In3S4 [P-1, triclinic], v(S)^{×} (4-fold site), 35-atom cell by r²SCAN+D3(BJ) -> density of states N(E) averaged over approximately EF ± 0.4 eV 0.169 states/eV per atom
PtAg7 [Fm-3m, cubic] by HSE12s -> density of states N(E) averaged over approximately EF ± 0.4 eV 0.202 states/eV per atom
NiAs-type AlAs [P63/mmc], Sn substituting for Al, 1 in 18 by r²SCAN+SOC -> density of states N(E) averaged over approximately EF ± 0.4 eV 0.149 states/eV per atom
Au5Ga2Pb2 [C2/m, monoclinic] by r2SCAN meta-GGA -> density of states N(E) averaged over approximately EF ± 0.4 eV 0.329 states/eV per atom